According to DFT-PBEsol, Ge4NbW (110) (C2/m) (6.2 Å film) has an electronic DOS in a window of about ±0.2 eV centered on the Fermi energy of 0.619 states/eV per atom.

At the DFT-HSE06 level, a (100)-oriented film of CaSe6Sn4 (about 9 Å thick (on the ordered crystal's own axes), with S for the outermost Se) shows an electronic DOS in a window of about ±0.2 eV centered on the Fermi energy of 0.373 states/eV per atom.

At the DFT-r2SCAN level, C2SSiTi4 (11-20) (P-6m2) (7.7 Å film) shows an electronic DOS in a window of about ±0.2 eV centered on the Fermi energy of 0.511 states/eV per atom.

According to r2SCAN+SOC, the (100) surface of HfTi2N (Cmmm) (11.4 Å film) has an electronic DOS in a window of about ±0.2 eV centered on the Fermi energy of 0.667 states/eV per atom.

According to DFT-HSE06, As2GaY6 (P-62m) has an electronic DOS in a window of about ±0.2 eV centered on the Fermi energy of 0.860 states/eV per atom.

At the DFT-HSE06 level, Al2Ti (10-10) (P6_3/mmc) (8.8 Å film) shows an electronic DOS in a window of about ±0.2 eV centered on the Fermi energy of 0.386 states/eV per atom.

According to DFT-PBEsol, Ga5Mg (110) (C2/m) (7.3 Å film) has an electronic DOS in a window of about ±0.2 eV centered on the Fermi energy of 0.286 states/eV per atom.

According to DFT-r2SCAN, TaTi8 (I4/mmm) has an electronic DOS in a window of about ±0.2 eV centered on the Fermi energy of 1.492 states/eV per atom.

At the DFT-PBEsol level, AlCoGe (P4/nmm) shows an electronic DOS in a window of about ±0.2 eV centered on the Fermi energy of 0.459 states/eV per atom, a spin polarization around the Fermi energy of 25.94 %, a G_Hill of 71.16 GPa, a polycrystalline Young's modulus (Hill) of 181.6 GPa, an elastic modulus C11 of 220.5 GPa and an elastic modulus C12 of 66.21 GPa.

At the mTASK level, RuTlTeO6 (P312) shows an electronic DOS in a window of about ±0.2 eV centered on the Fermi energy of 0.212 states/eV per atom, a spin polarization around the Fermi energy of -28.58 % and a max. atomic spin moment ms of 1.411 μ_B.

At the r2SCAN+D3(BJ)+SOC level, Al5BaZn2 (Immm) shows an electronic DOS in a window of about ±0.2 eV centered on the Fermi energy of 0.250 states/eV per atom.

At the MS0 level, RuSn4 (Ccce) (remark: doubtful) shows an electronic DOS in a window of about ±0.2 eV centered on the Fermi energy of 0.445 states/eV per atom.

According to DFT-PBEsol, the (001) surface of BaPt4In6 (I-42m) (14.9 Å film) has an electronic DOS in a window of about ±0.2 eV centered on the Fermi energy of 0.492 states/eV per atom.

At the WC level, Ag8MgSn2 (110) (C2/m) (7.9 Å film) shows an electronic DOS in a window of about ±0.2 eV centered on the Fermi energy of 0.427 states/eV per atom.

According to DFT-r2SCAN, Cr4V3 (11-20) (R3m) (6.1 Å film) has an electronic DOS in a window of about ±0.2 eV centered on the Fermi energy of 1.196 states/eV per atom.

At the DFT-r2SCAN level, the (001) surface of SrAgVTe3 (P21/m) (9.4 Å film) shows an electronic DOS in a window of about ±0.2 eV centered on the Fermi energy of 0.392 states/eV per atom, a spin polarization around the Fermi energy of 99.81 % and a max. atomic spin moment ms of 2.303 μ_B.